DFT results

Within HSE06+SOC, electrons in GeSe2 (Ibam) is found to have a thermopower S with 1e+18 carriers/cm³ at 600 K of -486 uV/K, a thermopower S with 1e+19 carriers/cm³ at 600 K of -290 uV/K and a thermopower S with 1e+20 carriers/cm³ at 600 K of -120 uV/K.
Electron carriers in Ge(SO4)2 (germanium(IV) sulfate) (C2/c, No. 15) was studied in HSE06+SOC, where its thermopower S with 1e+18 carriers/cm³ at 600 K equals -607 uV/K, its thermopower S with 1e+19 carriers/cm³ at 600 K equals -409 uV/K, its thermopower S with 1e+20 carriers/cm³ at 600 K equals -222 uV/K and its thermopower S with 1e+21 carriers/cm³ at 600 K equals -88 uV/K.
Within HSE06+SOC, electron carriers in MgMo2O7 (magnesium dimolybdate) (P21/c, No. 14) is found to have a thermopower S with 1e+18 carriers/cm³ at 600 K of -762 uV/K, a thermopower S with 1e+19 carriers/cm³ at 600 K of -563 uV/K, a thermopower S with 1e+20 carriers/cm³ at 600 K of -365 uV/K and a thermopower S with 1e+21 carriers/cm³ at 600 K of -169 uV/K.
Electron carriers in Ag2SrSiSe2S2 (C2, No. 5) was studied in HSE06+SOC, where its thermopower S with 1e+18 carriers/cm³ at 600 K equals -410 uV/K, its thermopower S with 1e+19 carriers/cm³ at 600 K equals -219 uV/K and its thermopower S with 1e+20 carriers/cm³ at 600 K equals -78 uV/K.
Within r2SCAN+SOC, holes in antifluorite Rb2Se (Fm-3m) (remark: The holes are so heavy that they may hop rather than move in bands, which the calculation assumes) is found to have a thermopower S with 1e+18 carriers/cm³ at 600 K of 828 uV/K, a thermopower S with 1e+19 carriers/cm³ at 600 K of 629 uV/K, a thermopower S with 1e+20 carriers/cm³ at 600 K of 431 uV/K and a thermopower S with 1e+21 carriers/cm³ at 600 K of 235 uV/K.
Within r2SCAN+SOC, p-type carriers in Cs6OCl4 (R-3c, No. 167) (remark: The holes are so heavy that they may hop rather than move in bands, which the calculation assumes) is found to have a thermopower S with 1e+18 carriers/cm³ at 600 K of 817 uV/K, a thermopower S with 1e+19 carriers/cm³ at 600 K of 618 uV/K, a thermopower S with 1e+20 carriers/cm³ at 600 K of 419 uV/K and a thermopower S with 1e+21 carriers/cm³ at 600 K of 216 uV/K.
Within r2SCAN+SOC, p-type carriers in AuBaP (P63/mmc, No. 194) (remark: The undoped crystal's own electrons and holes change the coefficient by 10 μV/K or more up to 10²⁰ per cm³ at 300 K, up to 10²⁰ at 600 K and up to 10²⁰ at 900 K, and the second set's often at heavier doping and lower temperature too. Those values, of which some even have their sign reversed, hang on the overlap, and on giving electrons and holes the same relaxation time. r2SCAN can close a real gap) is found to have a thermopower S with 1e+18 carriers/cm³ at 600 K of -35 uV/K, a thermopower S with 1e+19 carriers/cm³ at 600 K of -33 uV/K, a thermopower S with 1e+20 carriers/cm³ at 600 K of -14 uV/K and a thermopower S with 1e+21 carriers/cm³ at 600 K of 49 uV/K.
Within r2SCAN+SOC, holes in C12H22CaO14 (C2) (remark: The holes are so heavy that they may hop rather than move in bands, which the calculation assumes) is found to have a thermopower S with 1e+18 carriers/cm³ at 600 K of 761 uV/K, a thermopower S with 1e+19 carriers/cm³ at 600 K of 563 uV/K, a thermopower S with 1e+20 carriers/cm³ at 600 K of 365 uV/K and a thermopower S with 1e+21 carriers/cm³ at 600 K of 174 uV/K.